La3CuGeSe7 (space group P63) was studied in hybrid DFT (HSE06), where its net moment equals 0.00 μB per atom.

magnesium nickel arsenide (MgNi5As2) (space group Immm, orthorhombic) was studied in DFT (r2SCAN), where its net moment equals 0.00 μB per atom.

Within r2SCAN+rVV10, MgPbP2 (space group I-42d) is found to have a net moment of 0.00 μB per atom.

AsTeSe2 (space group P1, triclinic) was studied in optB86b-vdW, where its net moment equals 0.00 μB per atom.

Within DFT (r2SCAN), CuGaOS (space group P21/c) is found to have a net moment of 0.00 μB per atom.

SrCO (space group I4mm) was studied in DFT (r2SCAN), where its net moment equals 0.00 μB per atom.

titanium lead carbide (Ti4PbC3) (space group P63/mmc, hexagonal) was studied in DFT (r2SCAN), where its net moment equals 0.00 μB per atom.

LiNbO3-type MgTiO3 (space group R3c, rhombohedral) was studied in hybrid DFT (HSE06), where its net moment equals 0.00 μB per atom.

thallium mercury selenide (TlHgSe) (space group P21/c, monoclinic) was studied in DFT (r2SCAN), where its net moment equals 0.00 μB per atom.

intermetallic ZrAuZn4 (space group I-4m2, tetragonal) was studied in DFT (r2SCAN), where its net moment equals 0.15 μB per atom.

Within r2SCAN+rVV10, SrAg2GeSe4 (space group I222, orthorhombic) is found to have a net moment of 0.00 μB per atom.

Within DFT-PBEsol, barium palladium germanide (Ba2PdGe3) (space group Fmmm, orthorhombic) is found to have a net moment of 0.00 μB per atom.

Within DFT (r2SCAN), zirconium indium silicide (Zr15InSi16) (space group Cm, monoclinic) is found to have a net moment of 0.00 μB per atom.

Within DFT (r2SCAN), RbNaS2O7 (space group P-1, triclinic) is found to have a net moment of 0.00 μB per atom.

Within DFT (r2SCAN), BeAlB (space group F-43m) is found to have a net moment of 0.00 μB per atom.

Ba2ZnGe2OS6 (space group P-421m, tetragonal) was studied in r2SCAN+rVV10, where its net moment equals 0.00 μB per atom.

lithium palladium antimonide (LiPdSb) (space group P63/mmc, hexagonal) was studied in DFT-PBEsol, where its net moment equals 0.00 μB per atom.

intermetallic Pr5AgSn3 (space group P63/mcm, hexagonal) was studied in r2SCAN+rVV10 (remark: 4f moments left out), where its net moment equals 0.21 μB per atom.

scandium technetium germanide (ScTcGe2) (space group Immm, orthorhombic) was studied in DFT (r2SCAN), where its net moment equals 0.00 μB per atom.

orthorhombic Sr2Ge (space group Pnma, orthorhombic) was studied in r2SCAN+rVV10, where its net moment equals 0.00 μB per atom.

Within r2SCAN+U, La2CoO4 (space group P42/ncm) is found to have a net moment of 0.00 μB per atom.

magnesium hafnium tin phosphide (Mg16HfSn15P32) (space group I-4, tetragonal) was studied in r2SCANh, where its net moment equals 0.00 μB per atom.

Within DFT (r2SCAN), calcium uranium oxide (Ca3UO6) (space group R-3, rhombohedral) is found to have a net moment of 0.00 μB per atom.

Cu2AuAsTe4 (space group I-42m, tetragonal) was studied in r2SCAN+rVV10, where its net moment equals 0.00 μB per atom.

Within DFT (r2SCAN), titanium aluminum carbide (Ti6AlC4) (space group Cmcm, orthorhombic) is found to have a net moment of 0.00 μB per atom.

Ba3O2(SO4) (space group Cmc21, orthorhombic) was studied in DFT (r2SCAN), where its net moment equals 0.00 μB per atom.

Within DFT (r2SCAN), intermetallic KMg3Ga8 (space group P3m1, trigonal) is found to have a net moment of 0.00 μB per atom.

zinc-blende BeSe (space group F-43m) was studied in hybrid DFT (HSE06), where its net moment equals 0.00 μB per atom.

Cu16Zn7CoSn8S32 (space group I-4, tetragonal) was studied in DFT (r2SCAN), where its net moment equals 0.00 μB per atom.

barium titanium oxide (BaTi5O11) (space group P21/c, monoclinic) was studied in DFT (r2SCAN), where its net moment equals 0.00 μB per atom.

barium palladium antimonide (Ba2Pd9Sb3) (space group C2/c, monoclinic) was studied in DFT-PBEsol, where its net moment equals 0.00 μB per atom.

Within DFT-PBEsol, intermetallic SrAuIn (space group Pnma, orthorhombic) is found to have a net moment of 0.00 μB per atom.